Relaxed structures from a DFT study of interstitial Na at the threading screw (c-type) dislocation in GaN (P63mc)

They can include metastable forms and reference structures, such as a clean host or a free molecule. Learned potentials proposed many of the starting structures, and made any amorphous part.

The defect in the dipole's cell (Ga336N336Na, charge +1), relaxed in r2SCAN:
673
Lattice="17.5781 -19.2567 2.5678 20.6375 19.2567 -2.5087 0 0 10.3674" pbc="T T T"
N 16.968 10.532 -1.356
N 15.38 13.3 -1.422
N 20.142 10.549 -1.252
N 23.315 10.562 -1.305
N 24.894 13.334 -1.294
N 18.548 13.31 -1.207
N 21.722 13.324 -1.17
N 20.115 16.085 -0.961
N 23.29 16.096 -0.997
Ga 13.75 8.694 -0.934
Ga 26.514 8.743 -0.877
Ga 15.345 11.45 -0.824
Ga 15.343 5.948 -0.669
Ga 24.92 5.987 -0.665
Ga 16.94 8.7 -0.697
Ga 23.326 8.73 -0.665
Ga 24.92 11.485 -0.731
Ga 20.134 8.716 -0.604
Ga 18.535 11.456 -0.634
Ga 21.729 11.471 -0.604
Ga 16.932 14.204 -0.598
Ga 18.539 5.963 -0.516
Ga 21.73 5.979 -0.511
Ga 20.126 14.211 -0.474
Ga 23.318 14.225 -0.515
N 4.247 3.239 -0.254
Ga 16.95 3.214 -0.333
Ga 20.14 3.227 -0.28
Ga 23.325 3.244 -0.339
Ga 18.516 16.954 -0.26
Ga 21.702 16.965 -0.233
Ga 12.193 0.466 0.014
Ga 15.379 0.47 -0.013
Ga 18.558 0.473 0.001
Ga 21.719 0.483 0.013
Ga 24.842 0.512 -0.005
N 7.493 3.228 0.052
N 32.886 3.344 0.057
N 9.259 0.39 0.229
Ga 2.635 2.286 0.23
Ga 5.827 2.286 0.349
Ga 23.367 -2.273 0.374
Na 30.198 1.088 0.444
Ga 34.467 2.256 0.416
Ga 13.821 -2.276 0.479
N 9.052 5.945 0.492
N 31.249 5.993 0.529
Ga 26.535 -2.286 0.605
N 29.599 3.324 0.709
N 10.62 8.697 0.68
Ga 24.965 -5.041 0.77
N 8.944 -3.138 0.774
N 10.738 3.211 0.799
N 29.655 8.749 0.756
N 7.428 -5.918 0.921
Ga 12.242 -5.011 0.91
Ga 10.63 -2.235 0.935
Ga 9.049 2.384 0.865
Ga 7.395 5.028 0.865
Ga 32.991 5.207 0.897
N 28.01 6.028 0.947
N 12.221 5.94 0.959
N 13.793 8.692 1.021
N 31.367 -3.157 1.094
Ga 31.401 3.135 1.13
Ga 8.986 7.773 1.138
N 26.469 8.758 1.078
N 15.391 11.437 1.129
Ga 10.65 -7.754 1.15
Ga 28.146 -5.023 1.159
N 24.892 11.508 1.223
N 5.81 -3.159 1.312
N 15.371 5.918 1.287
N 24.89 5.966 1.291
N 16.964 8.684 1.256
N 20.137 8.705 1.349
N 23.308 8.727 1.289
N 18.554 11.46 1.319
N 21.723 11.482 1.349
Ga 29.739 -7.798 1.422
Ga 9.06 -4.973 1.364
N 13.798 3.135 1.429
N 26.48 3.197 1.36
Ga 10.583 5.021 1.381
Ga 29.631 5.173 1.377
N 18.55 5.932 1.439
N 21.725 5.95 1.443
N 16.979 14.219 1.353
N 23.305 14.258 1.439
Ga 7.474 -7.757 1.505
N 34.518 -3.167 1.49
Ga 29.733 -2.209 1.509
Ga 12.164 7.782 1.521
N 20.138 14.237 1.479
Ga 31.326 -5.036 1.638
N 16.969 3.165 1.624
N 23.325 3.189 1.618
Ga 28.093 7.861 1.57
Ga 13.757 10.529 1.624
N 7.158 -0.368 1.658
N 28.226 0.383 1.689
N 20.149 3.181 1.676
Ga 26.513 10.591 1.724
N 18.553 16.998 1.692
N 21.713 17.005 1.721
Ga 5.873 -5.023 1.783
N 1.019 -0.407 1.848
N 4.16 -0.388 1.801
N 32.858 -0.331 1.828
Ga 26.5 5.077 1.846
Ga 15.346 7.779 1.825
Ga 15.369 13.25 1.81
Ga 7.394 -2.248 1.885
N 36.064 -0.406 1.908
N 15.409 0.396 1.942
Ga 28.045 2.303 1.932
Ga 13.75 5.025 1.857
Ga 24.919 7.825 1.858
Ga 16.95 10.523 1.874
Ga 23.329 10.567 1.926
Ga 24.924 13.329 1.935
N 12.246 0.29 1.969
N 18.583 0.421 1.956
N 21.764 0.429 1.97
N 24.959 0.423 1.955
Ga 12.227 2.22 2.046
Ga 18.541 7.79 1.987
Ga 21.732 7.808 2
Ga 20.139 10.545 1.978
Ga 18.545 13.281 2.02
Ga 32.896 -2.283 2.103
N 29.535 -0.265 2.055
Ga 16.946 5.041 2.089
Ga 23.324 5.066 2.092
Ga 21.732 13.304 2.06
Ga 4.246 -2.276 2.183
N 2.618 2.352 2.186
Ga 20.138 5.053 2.16
Ga 23.321 16.061 2.23
N 15.395 -16.026 2.331
N 18.608 -16.022 2.254
N 17.014 -2.333 2.274
N 20.204 -2.323 2.256
N 23.405 -2.324 2.332
Ga 8.801 0.345 2.304
Ga 15.377 2.289 2.31
Ga 24.913 2.319 2.298
N 5.803 2.38 2.297
Ga 20.13 16.04 2.267
N 13.834 -2.357 2.43
Ga 18.557 2.302 2.392
Ga 21.739 2.311 2.397
N 34.442 2.359 2.378
N 17.017 -13.281 2.512
N 20.216 -13.284 2.51
N 18.614 -5.065 2.48
N 21.809 -5.065 2.525
N 18.615 -10.543 2.607
N 17.02 -7.797 2.63
N 20.214 -7.805 2.612
N 15.419 -5.072 2.583
N 26.631 -2.351 2.577
Ga 2.6 0.462 2.586
Ga 5.714 0.475 2.58
N 23.426 -13.293 2.685
N 13.867 -13.21 2.664
N 15.429 -10.518 2.691
N 21.817 -10.549 2.678
N 23.411 -7.808 2.745
N 25.003 -5.062 2.724
Ga 13.841 -0.454 2.748
Ga 26.531 -0.452 2.748
Ga 16.999 -0.449 2.695
Ga 20.171 -0.444 2.699
Ga 23.349 -0.437 2.727
Ga 34.495 0.442 2.678
Ga 37.658 0.45 2.666
Ga 17.022 -16.979 2.808
N 13.817 -7.802 2.802
Ga 31.456 0.613 2.761
N 8.964 2.27 2.821
N 7.422 5.058 2.819
N 25.015 -10.559 2.905
N 12.211 -10.516 2.93
N 12.231 -5.082 2.862
N 10.676 -2.417 2.895
N 31.258 2.519 2.866
N 32.87 5.106 2.853
N 26.599 -7.811 3.019
Ga 18.611 -3.196 2.974
Ga 21.792 -3.194 3.007
Ga 4.204 3.211 2.973
Ga 15.452 -14.22 3.146
Ga 18.62 -14.221 3.064
Ga 21.797 -14.223 3.144
N 10.61 -7.758 3.107
N 28.198 -5.079 3.115
Ga 15.441 -3.202 3.064
Ga 10.714 -0.53 3.102
N 9.031 7.761 3.095
Ga 17.03 -11.46 3.244
Ga 20.207 -11.466 3.239
Ga 20.205 -5.951 3.177
Ga 17.03 -5.947 3.203
Ga 24.983 -3.185 3.175
Ga 15.444 -8.689 3.348
Ga 18.618 -8.706 3.256
Ga 21.796 -8.711 3.316
Ga 23.383 -5.953 3.3
N 9.008 -4.983 3.325
Ga 7.377 3.178 3.265
N 10.628 4.968 3.342
N 29.624 5.081 3.326
Ga 23.385 -11.473 3.395
Ga 13.866 -11.398 3.409
N 29.786 -7.806 3.378
Ga 13.854 -5.957 3.387
Ga 12.3 -3.23 3.363
Ga 32.987 3.253 3.383
Ga 24.972 -8.722 3.525
N 7.43 -7.743 3.462
N 29.924 -2.477 3.456
N 12.205 7.747 3.479
N 28.064 7.821 3.524
Ga 12.244 -8.675 3.582
Ga 26.552 -5.967 3.584
N 31.417 -5.09 3.59
N 13.793 10.52 3.58
Ga 10.658 -11.414 3.714
Ga 10.655 -5.916 3.731
N 5.841 -4.974 3.741
Ga 28.188 -3.254 3.673
Ga 8.98 5.92 3.717
Ga 31.296 5.983 3.75
N 26.485 10.578 3.678
N 7.426 -2.166 3.844
N 13.797 4.983 3.814
N 26.462 5.051 3.8
N 15.379 7.759 3.78
N 24.896 7.809 3.812
N 16.97 10.528 3.827
N 15.385 13.288 3.762
Ga 9.063 -8.668 3.914
Ga 28.151 -8.722 3.85
N 27.967 2.279 3.853
N 18.556 7.776 3.94
Ga 10.573 8.691 3.908
N 20.144 10.546 3.93
N 23.314 10.565 3.879
N 24.894 13.336 3.89
Ga 29.753 -5.978 4.003
Ga 9.078 -3.155 3.979
N 33 -2.264 4.046
N 12.241 2.176 3.99
Ga 10.564 3.136 3.992
Ga 29.604 3.272 3.984
N 16.968 5.01 4.043
N 23.306 5.041 4.044
N 21.728 7.793 3.952
Ga 29.701 8.744 3.986
N 18.557 13.3 3.972
N 21.724 13.323 4.014
Ga 7.476 -5.915 4.149
N 4.252 -2.229 4.138
Ga 29.725 -0.689 4.091
N 20.14 5.027 4.113
N 24.873 2.287 4.248
Ga 12.154 5.927 4.187
Ga 28.086 6.01 4.2
N 20.12 16.081 4.222
N 23.292 16.096 4.187
Ga 31.404 -3.311 4.348
N 15.382 2.247 4.264
N 18.557 2.266 4.346
N 21.726 2.276 4.35
Ga 13.75 8.691 4.25
Ga 26.51 8.75 4.311
Ga 15.347 11.442 4.361
Ga 5.894 -3.168 4.537
N 2.643 0.503 4.538
N 5.845 0.537 4.512
Ga 15.343 5.947 4.514
Ga 24.91 5.997 4.523
Ga 16.941 8.697 4.487
Ga 23.324 8.733 4.52
Ga 18.539 11.449 4.549
Ga 24.919 11.487 4.454
N 16.973 -0.488 4.649
N 34.512 0.495 4.627
N 37.675 0.494 4.619
Ga 26.487 3.264 4.609
Ga 20.134 8.714 4.579
Ga 21.729 11.471 4.58
Ga 16.943 14.188 4.582
Ga 34.532 -3.24 4.708
N 13.773 -0.505 4.704
N 20.151 -0.482 4.652
N 23.301 -0.482 4.678
N 26.378 -0.491 4.697
N 31.325 0.409 4.665
Ga 13.741 3.199 4.652
Ga 18.538 5.962 4.669
Ga 21.727 5.98 4.674
Ga 20.128 14.208 4.71
Ga 23.319 14.226 4.669
N 17.007 -16.915 4.765
Ga 23.313 3.246 4.85
N 18.594 -3.224 4.928
Ga 7.504 -0.399 4.897
Ga 27.989 0.491 4.915
N 4.247 3.239 4.93
Ga 16.949 3.214 4.851
Ga 20.137 3.226 4.905
Ga 18.52 16.946 4.924
N 18.606 -14.174 5.018
N 15.389 -3.226 5.02
N 21.795 -3.226 4.962
Ga 32.93 -0.53 5.047
Ga 4.257 -0.447 5.035
Ga 21.704 16.964 4.951
N 15.41 -14.174 5.101
N 21.801 -14.169 5.097
N 20.206 -5.965 5.13
N 24.996 -3.233 5.132
Ga 1.06 -0.462 5.078
Ga 36.095 -0.481 5.138
N 10.461 -0.402 5.082
N 17.008 -11.437 5.198
N 20.207 -11.439 5.191
N 18.608 -8.7 5.209
N 17.003 -5.959 5.157
Ga 12.194 0.466 5.198
Ga 15.38 0.47 5.171
Ga 18.56 0.473 5.185
Ga 21.725 0.483 5.196
Ga 24.861 0.509 5.175
N 7.493 3.227 5.236
N 23.408 -11.455 5.349
N 15.407 -8.69 5.302
N 21.81 -8.709 5.27
N 13.795 -5.952 5.343
N 23.408 -5.974 5.255
N 12.164 -3.198 5.326
N 32.85 3.231 5.298
N 13.814 -11.418 5.362
N 9.26 0.39 5.413
Ga 2.636 2.286 5.415
Ga 18.609 -16.05 5.483
N 12.2 -8.685 5.538
N 25.009 -8.729 5.48
N 26.605 -5.979 5.541
Ga 17.003 -2.279 5.504
Ga 20.187 -2.278 5.484
Ga 5.828 2.285 5.532
Ga 15.438 -16.055 5.55
N 28.22 -3.214 5.622
Ga 23.368 -2.272 5.558
Ga 34.498 2.244 5.619
Ga 17.026 -13.294 5.743
Ga 20.2 -13.295 5.74
N 10.613 -11.44 5.666
N 10.589 -5.923 5.69
Ga 18.609 -5.03 5.711
Ga 13.822 -2.276 5.663
N 9.051 5.942 5.675
N 31.244 5.976 5.701
Ga 18.614 -10.539 5.838
N 28.197 -8.736 5.807
Ga 20.204 -7.787 5.842
Ga 15.426 -5.028 5.815
Ga 21.791 -5.034 5.754
Ga 26.544 -2.275 5.773
Ga 13.87 -13.262 5.923
Ga 23.378 -13.306 5.912
Ga 15.441 -10.523 5.928
Ga 21.794 -10.546 5.908
N 9.02 -8.684 5.87
Ga 17.024 -7.779 5.863
Ga 31.28 2.259 5.906
N 29.609 3.215 5.912
N 10.618 8.691 5.863
N 29.66 8.738 5.941
Ga 13.837 -7.773 6.033
Ga 23.386 -7.797 5.974
N 29.793 -5.965 5.96
Ga 24.968 -5.038 5.951
N 8.944 -3.137 5.958
Ga 9.049 2.384 6.049
N 10.738 3.21 5.983
Ga 7.394 5.027 6.049
Ga 24.977 -10.565 6.133
N 7.428 -5.915 6.105
Ga 12.242 -5.01 6.094
Ga 10.631 -2.234 6.119
Ga 32.893 5.051 6.093
N 12.222 5.938 6.143
Ga 12.247 -10.518 6.16
Ga 26.56 -7.805 6.246
N 28.07 5.971 6.15
N 13.793 8.687 6.205
Ga 10.65 -7.752 6.336
Ga 28.135 -5.045 6.341
N 31.397 -3.183 6.273
Ga 8.985 7.769 6.321
N 26.486 8.737 6.265
N 15.393 11.425 6.314
N 16.966 8.679 6.441
N 24.899 11.5 6.408
Ga 9.061 -4.972 6.549
N 5.811 -3.158 6.496
Ga 29.719 5.047 6.543
N 15.372 5.915 6.471
N 24.908 5.953 6.477
N 20.142 8.699 6.533
N 23.317 8.72 6.474
N 18.562 11.446 6.502
N 21.728 11.478 6.534
N 16.997 14.18 6.533
Ga 29.74 -7.803 6.606
Ga 29.701 -2.297 6.633
N 13.798 3.134 6.613
N 26.509 3.163 6.564
Ga 10.583 5.019 6.564
N 18.553 5.929 6.623
N 21.732 5.945 6.628
N 23.309 14.255 6.623
Ga 7.474 -7.755 6.69
N 34.541 -3.196 6.659
Ga 12.163 7.779 6.705
Ga 28.113 7.821 6.749
N 20.142 14.232 6.663
Ga 31.331 -5.049 6.835
N 7.159 -0.367 6.842
N 16.97 3.164 6.808
N 23.333 3.182 6.806
Ga 13.757 10.524 6.808
N 28.208 0.341 6.873
N 20.152 3.179 6.861
Ga 26.521 10.577 6.906
N 18.553 16.987 6.879
N 21.714 17.004 6.905
Ga 5.873 -5.022 6.967
N 1.023 -0.408 7.033
N 4.162 -0.388 6.985
N 32.939 -0.417 6.977
Ga 13.75 5.024 7.041
Ga 26.528 5.054 7.024
Ga 15.347 7.776 7.009
Ga 24.929 7.814 7.041
Ga 15.373 13.241 6.992
Ga 7.394 -2.247 7.069
N 36.074 -0.414 7.098
N 15.409 0.396 7.126
N 18.582 0.42 7.14
N 24.952 0.411 7.135
Ga 28.134 2.271 7.075
Ga 16.953 10.517 7.058
Ga 23.334 10.562 7.109
Ga 24.928 13.325 7.118
N 29.489 -0.35 7.161
N 12.246 0.289 7.153
N 21.763 0.426 7.153
Ga 12.227 2.219 7.23
Ga 18.544 7.787 7.171
Ga 21.738 7.803 7.184
Ga 20.145 10.538 7.162
Ga 18.556 13.263 7.206
Ga 21.736 13.301 7.243
Ga 32.928 -2.332 7.294
Ga 16.948 5.04 7.273
Ga 20.142 5.051 7.344
Ga 23.334 5.06 7.275
N 18.612 -16.021 7.437
Ga 4.247 -2.276 7.367
N 20.201 -2.325 7.44
N 2.619 2.352 7.37
Ga 20.133 16.037 7.45
Ga 23.322 16.059 7.414
N 15.403 -16.024 7.509
N 17.012 -2.334 7.458
N 23.397 -2.328 7.517
Ga 8.802 0.346 7.488
Ga 15.377 2.289 7.494
Ga 24.93 2.308 7.478
N 5.804 2.381 7.482
N 13.833 -2.358 7.614
Ga 18.558 2.301 7.576
Ga 21.743 2.308 7.581
N 34.455 2.334 7.574
N 17.005 -13.284 7.697
N 20.212 -13.285 7.694
N 18.61 -5.068 7.664
N 21.803 -5.068 7.708
N 26.616 -2.377 7.749
N 18.61 -10.546 7.791
N 17.013 -7.806 7.815
N 20.21 -7.808 7.795
N 15.417 -5.075 7.767
Ga 31.363 0.402 7.756
Ga 37.659 0.449 7.849
Ga 2.601 0.462 7.77
Ga 5.715 0.476 7.764
N 13.804 -13.275 7.871
N 23.423 -13.296 7.868
N 21.813 -10.552 7.862
N 15.411 -10.54 7.879
N 23.406 -7.814 7.928
N 24.993 -5.073 7.906
Ga 13.841 -0.455 7.932
Ga 16.998 -0.45 7.879
Ga 26.522 -0.473 7.902
Ga 20.169 -0.446 7.882
Ga 23.345 -0.442 7.911
Ga 34.486 0.42 7.869
N 31.255 2.335 7.923
Ga 17.028 -16.977 7.993
N 13.814 -7.807 7.986
N 12.23 -5.085 8.046
N 8.964 2.271 8.005
N 7.422 5.058 8.002
N 32.859 5.08 8.042
N 25.011 -10.568 8.088
N 12.205 -10.525 8.114
N 10.676 -2.418 8.079
Ga 18.614 -14.221 8.248
N 26.588 -7.834 8.2
Ga 15.44 -3.204 8.248
Ga 18.608 -3.199 8.158
Ga 21.787 -3.197 8.191
Ga 4.204 3.212 8.157
Ga 15.434 -14.224 8.332
Ga 21.795 -14.224 8.328
N 10.61 -7.763 8.292
N 28.164 -5.138 8.296
Ga 10.714 -0.531 8.286
N 9.031 7.762 8.279
Ga 17.023 -11.464 8.429
Ga 20.203 -11.467 8.423
Ga 18.614 -8.709 8.44
Ga 17.026 -5.953 8.387
Ga 20.201 -5.954 8.361
Ga 24.971 -3.194 8.356
Ga 7.378 3.178 8.449
Ga 32.879 3.188 8.439
Ga 15.435 -8.704 8.532
Ga 21.791 -8.714 8.5
Ga 23.375 -5.958 8.483
N 9.009 -4.985 8.509
Ga 12.3 -3.232 8.547
N 29.847 -2.661 8.537
N 10.628 4.968 8.526
N 29.654 5.046 8.503
Ga 23.381 -11.477 8.579
Ga 13.84 -11.444 8.59
N 29.783 -7.82 8.562
N 7.434 -7.748 8.646
Ga 13.853 -5.962 8.571
Ga 24.963 -8.734 8.71
N 12.205 7.748 8.663
N 28.071 7.808 8.704
Ga 12.242 -8.686 8.766
Ga 26.527 -5.998 8.772
N 31.416 -5.116 8.782
N 13.792 10.523 8.764
Ga 10.657 -11.445 8.893
Ga 10.654 -5.92 8.915
N 5.843 -4.976 8.925
Ga 28.125 -3.324 8.856
Ga 8.98 5.921 8.9
Ga 31.306 5.969 8.921
N 26.488 10.573 8.861
Ga 28.147 -8.729 9.033
N 7.426 -2.167 9.027
N 28.028 2.237 9.048
N 13.797 4.984 8.998
N 26.473 5.033 8.978
N 15.379 7.76 8.964
N 24.901 7.801 8.996
Ga 9.064 -8.679 9.098
Ga 29.613 -0.892 9.121
Ga 29.697 3.222 9.085
N 18.555 7.778 9.124
N 21.729 7.793 9.136
Ga 10.573 8.692 9.091
Ga 29.746 -5.99 9.183
Ga 9.078 -3.156 9.162
N 33.035 -2.378 9.227
N 12.241 2.176 9.174
Ga 10.564 3.137 9.176
N 16.968 5.011 9.227
N 23.311 5.038 9.227
Ga 29.702 8.738 9.165
Ga 7.477 -5.92 9.332
N 4.253 -2.23 9.322
N 20.142 5.027 9.296
N 15.383 2.248 9.447
N 24.888 2.28 9.429
Ga 12.154 5.928 9.37
Ga 28.098 5.99 9.354
Ga 31.377 -3.315 9.515
N 31.288 -0.127 9.517
N 18.559 2.266 9.53
N 21.731 2.277 9.534
Ga 5.894 -3.17 9.721
N 2.639 0.502 9.723
N 5.844 0.537 9.696
N 16.971 -0.488 9.833
N 20.147 -0.482 9.836
N 34.466 0.476 9.828
N 37.663 0.491 9.803
Ga 13.741 3.2 9.835
Ga 26.525 3.241 9.768
Ga 34.553 -3.289 9.897
N 13.773 -0.505 9.887
N 23.29 -0.484 9.863
N 26.32 -0.532 9.874
N 17.007 -16.916 9.95
N 18.594 -3.224 10.112
N 21.793 -3.228 10.147
Ga 7.503 -0.4 10.081
Ga 27.926 0.387 10.055
N 18.606 -14.175 10.202
N 15.389 -3.227 10.204
Ga 32.901 -0.604 10.191
Ga 4.255 -0.448 10.219
N 15.413 -14.181 10.285
N 21.801 -14.168 10.281
N 17.003 -5.96 10.34
N 20.206 -5.966 10.314
N 24.993 -3.242 10.317
Ga 1.053 -0.463 10.261
Ga 36.078 -0.484 10.317
N 10.46 -0.402 10.266
N 17.008 -11.439 10.382
N 20.207 -11.44 10.375
N 18.608 -8.701 10.393
N 23.407 -5.977 10.439
N 23.408 -11.454 10.533
N 13.81 -11.427 10.542
N 15.406 -8.693 10.485
N 21.809 -8.71 10.454
N 13.794 -5.953 10.526
N 12.163 -3.199 10.51
Ga 15.431 -16.061 10.74
Ga 18.608 -16.05 10.666
N 12.201 -8.689 10.722
N 25.01 -8.728 10.666
N 26.608 -5.973 10.732
Ga 17.003 -2.279 10.687
Ga 20.186 -2.278 10.668
N 28.233 -3.184 10.826
Ga 17.026 -13.296 10.925
Ga 20.2 -13.296 10.923
N 10.615 -11.45 10.852
N 10.589 -5.925 10.873
Ga 18.609 -5.03 10.895
Ga 21.791 -5.035 10.938
Ga 18.614 -10.539 11.022
N 28.197 -8.735 10.991
Ga 17.023 -7.78 11.045
Ga 20.204 -7.787 11.026
Ga 15.425 -5.028 10.998
Ga 13.858 -13.281 11.073
Ga 23.379 -13.306 11.096
Ga 15.437 -10.529 11.105
Ga 21.794 -10.547 11.092
N 9.021 -8.689 11.054
N 29.79 -5.961 11.142
Ga 13.837 -7.775 11.216
Ga 23.385 -7.798 11.158
Ga 24.978 -10.563 11.318
Ga 12.248 -10.524 11.338
Ga 26.563 -7.8 11.432
